First-principles data

crystal  case  theory  remark  forward barrier [eV]
Si dangling bond with mixed back-bonding (two C, one N) near nitrided-SiO2-covered 4H-SiC(11-20)  0.6 Å into the 4H-SiC from interface 1, total charge 0, reaction: Si-H + HF → Si-F + H2  RPBE  one path at one site in one model; not checked against measurements  1.11